Crystal; Space group; Case; Theory; Smallest eigenvalue of the on-site force-constant matrix of Fe [eV/Å²]; Middle eigenvalue of the on-site force-constant matrix of Fe [eV/Å²]; Largest eigenvalue of the on-site force-constant matrix of Fe [eV/Å²]
zinc-blende InP; F-43m; Fe on In's site, charge -1, 4 unpaired electrons; r²SCAN; 7.5; 7.7; 7.7
wurtzite AlN; P63mc, no. 186; Fe interstitial (Fe_{i}), neutral defect with 2 unpaired electrons; PBEsol; 11.0; 21.7; 21.7